First-principles data

| crystal | space group | system | method | result |
|---|---|---|---|---|
| PtSe0.743S1.257 | P-3m1, trigonal | random-alloy phase | r²SCAN+rVV10 | mean nearest neighbour distances (Pt–Se) 2.50 Å; mean nearest neighbour distances (Pt–S) 2.40 Å |
| Cr2Ga0.25Ge0.75C | P6_3/mmc, hexagonal | random-alloy phase | DFT (r2SCAN) | mean nearest neighbour distances (Cr–Ga) 2.66 Å; mean nearest neighbour distances (Cr–Ge) 2.65 Å; mean nearest neighbour distances (Ga–Ga) 2.96 Å; mean nearest neighbour distances (Ga–Ge) 2.99 Å; mean nearest neighbour distances (Ge–Ge) 3.02 Å |
| Co2Fe0.5V0.5Al | Fm-3m | random alloy | DFT (r2SCAN) | mean nearest neighbour distances (Co–Fe) 2.47 Å; mean nearest neighbour distances (Co–V) 2.46 Å |
| BaMo0.25W0.75O4 | I4_1/a, tetragonal | random-alloy phase | DFT (r2SCAN) | mean nearest neighbour distances (Mo–O) 1.77 Å; mean nearest neighbour distances (W–O) 1.78 Å |
| La0.1Y0.9NbO4 | C2/c | random alloy | DFT (r2SCAN) | mean nearest neighbour distances (La–O) 2.46 Å; mean nearest neighbour distances (Y–O) 2.36 Å |
| LaV0.625Ti0.375O3 | P2_1/c, monoclinic | random-alloy phase | r²SCAN+U | mean nearest neighbour distances (V–O) 2.05 Å; mean nearest neighbour distances (Ti–O) 1.98 Å |
| In0.5Y0.5Te | Fm-3m, cubic | random-alloy phase | r²SCAN+rVV10 | mean nearest neighbour distances (In–Te) 3.29 Å; mean nearest neighbour distances (Y–Te) 3.12 Å |
| Hf0.633Ti0.367S3 | P2_1/m, monoclinic | random-alloy phase | r²SCAN+rVV10 | mean nearest neighbour distances (Hf–S) 2.61 Å; mean nearest neighbour distances (Ti–S) 2.54 Å |
| Mg0.75Mn0.25Se | F-43m | random alloy | r²SCAN+rVV10 | mean nearest neighbour distances (Mg–Se) 2.56 Å; mean nearest neighbour distances (Mn–Se) 2.54 Å |
| Ti0.5V0.5Au4 | I4/m, tetragonal | random-alloy phase | DFT (r2SCAN) | mean nearest neighbour distances (Ti–Au) 2.87 Å; mean nearest neighbour distances (V–Au) 2.87 Å |
| Sc0.938In0.062N | Fm-3m, cubic | random-alloy phase | DFT (r2SCAN) | mean nearest neighbour distances (Sc–N) 2.25 Å; mean nearest neighbour distances (In–N) 2.31 Å |
| Al3.5In0.5C3 | R-3m, rhombohedral | random-alloy phase | DFT (r2SCAN) | mean nearest neighbour distances (Al–C) 2.08 Å; mean nearest neighbour distances (In–C) 2.25 Å |